Calculated properties

NiBi2HfO6 (R3, #146) by r²SCAN => mean electron mass 0.78 m_e
FeNbSe4, 2D sheet by PBE => work function 4.8 eV
Mn3Ni2Si (Fd-3m, #227) by PBE => net moment 1.9 μB/atom
HfTaNb2N4 (P3m1) by PET-MAD-S 1.6 (machine-learned potential) => volume 11 Å³/atom
FeCl2, 2D sheet, fixed FeBr2 cell by PBEsol => density of states within about 0.2 eV of the Fermi level 1.006 states/eV per atom, spin polarisation near the Fermi level -100 %, largest spin moment on one atom 3.523 μB
Fe2PtCo (Pmmm, #47) by MACE-MPA-0 (machine-learned potential) => energy of formation -0.1 eV/atom
Ta2SbVO10 (Pm) by LDA => mean electron mass 0.84 m_e
ScAlNb2O8 (Cm, #8) by r²SCAN => mean distance from the Sc site to its 6 nearest neighbours 2.074 Å